DFT results

r2SCAN + dilute-defect thermodynamics gives W vacancy in W5Si3 in I4/mcm (site of multiplicity 16 and symmetry m..) (remark: this method missed its lab check on diffusion in compounds) an E_f^eff (300 °C, stoichiometric) of 1.30 eV, an effective formation energy at 300 °C with 0.2 at.% excess Si of 0.80 eV and an effective formation energy at 300 °C with 0.2 at.% excess W of 1.48 eV.
RPBE + dilute-defect thermodynamics gives interstitial Ca in CaSi in Cmcm (in an open site, not as a dumbbell, lowest such form found) (remark: not checked against measurements) an E_f^eff (300 °C, stoichiometric) of 3.74 eV, an effective formation energy at 300 °C with 0.2 at.% excess Ca of 2.51 eV and an effective formation energy at 300 °C with 0.2 at.% excess Si of 4.73 eV.